Crystal	Space group	Case	Functional	V/N [Å³/atom]
NaInSnF6	No. 149	-	HISS	18.8
PdAgO2	No. 53	-	SCAN+rVV10	13.3
Hf5BN4	No. 87	-	vdW-DF3-opt1	11.9
TiPt2Ni	No. 139	-	rev-vdW-DF2	14.0
TiV5	No. 10	-	WC	13.6
FeNi5	No. 65	-	r²SCAN	10.7
HfNbGaC	No. 164	-	r²SCAN	15.3
Nb5In	P4/mmm	+3.6% biaxial strain in the (001) plane	r2SCAN+D3(BJ)-ATM	19.1
Y2Te3	R-3c	-	PET-MAD-S 1.6 (machine-learned potential)	36.0
Ta3Nb3MoW2Mn3	No. 44	-	GGA-PBEsol	15.2
4H-SnS2	P63mc	at 6 GPa	r2SCAN+D3(BJ)	20.3
IrAl5	No. 47	-	HSE06	15.0
RbNbCl6	No. 148	under 8 GPa pressure	CHGNet 0.3.0 (machine-learned potential)	22.1
RhPt3Zn4	P4/mmm	-	LDA	13.4
Cd2Sn2NAs3	No. 5	-	HSE06	24.4
CaZnGa	P63/mmc	at 0.5 GPa	GGA-PBEsol	20.3
TaW2Ti	No. 44	-	LDA	15.8
TaMoSi	No. 189	-	GGA-PBEsol	15.0
NiZnAl4	I41/amd	-	GGA-PBEsol	15.9
CuZn2Ge	No. 25	-	GGA-PBEsol	14.4
LaAgZnGa2	F222	-	GAM	21.4
MgGeN2	R3m	-	r²SCAN	11.9
In4GaAs3Sb2	No. 160	under 1.5 GPa pressure	HSE12s	29.1
CsY2TlSe4	No. 187	uniaxial [0001] strain of -1%	GGA-PBEsol	29.3